| compound | space group | theory | result |
|---|---|---|---|
| orthorhombic Au1 Mg6 Pt5 | Cmmm | r2SCAN meta-GGA | density of electronic states at ε$_{F}$ 0.22 per eV per atom |
| monoclinic Br8 Ge3 Li2 | C2/m | r2SCAN+rVV10 | calculated VBM–CBM gap 2.8 eV |
| LaFeAl | C2/m | r2SCAN meta-GGA | average Bader volume per La atom 24.4 Å^3; average Bader volume per Fe atom 21.0 Å^3; average Bader volume per Al atom 20.1 Å^3 |
| hexagonal Rh1 Sc3 Te2 Zr3 | P-62m | r2SCAN meta-GGA | colour parameter L* 78; CIELAB red-green coordinate a* -2; CIELAB b* 6; CIE 1976 a,b chroma 6 |
| hexagonal Ac5 Al5 Tl1 | P-6m2 | r2SCAN meta-GGA | EFG V$_{zz}$ (Tl) 2.40 ×10²¹ V/m²; asymmetry parameter η of the Tl EFG tensor 0.00 |
| tetragonal Ca2 Ga1 Ni4 P3 | P-4m2 | r2SCAN meta-GGA | colour parameter L* 74; CIELAB red-green coordinate a* -1; CIELAB b* 12; CIE 1976 a,b chroma 12 |
| NpOCl | R-3m | r2SCAN+rVV10 | distance to the convex hull 100 meV per atom; cohesive energy 6.12 eV per atom; ρ 7.55 g/cm3; E$_{form}$ (SOC) -3.027 eV per atom |
| telluronevskite (Bi3TeSe2) | P-3m1 | r2SCAN+rVV10 | bismuth 6s density of states at the Fermi energy per eV per bismuth atom 0.002; bismuth 6p density of states at the Fermi energy per eV per bismuth atom 0.078; tellurium 5s density of states at the Fermi energy per eV per tellurium atom 0.001; tellurium 5p density of states at the Fermi energy per eV per tellurium atom 0.018; selenium 4p density of states at the Fermi energy per eV per selenium atom 0.007 |
| tetragonal In7 Si1 Sr2 | P-4m2 | r2SCAN meta-GGA | density of electronic states at ε$_{F}$ 0.22 per eV per atom |
| orthorhombic Au4 Ga1 La1 | Cmcm | r2SCAN meta-GGA | density of electronic states at ε$_{F}$ 0.42 per eV per atom |
| BaPd2Zn | Pmmn | r2SCAN meta-GGA | density of electronic states at ε$_{F}$ 0.39 per eV per atom |
| triclinic F1 La3 Mo4 O16 | P-1 | r2SCAN meta-GGA | elastic constant C$_{24}$ -4.9 GPa; elastic constant C$_{25}$ -1.7 GPa; elastic constant C$_{26}$ 4.6 GPa; elastic constant C$_{34}$ 8.0 GPa; elastic constant C$_{35}$ 5.9 GPa; elastic constant C$_{36}$ -0.1 GPa |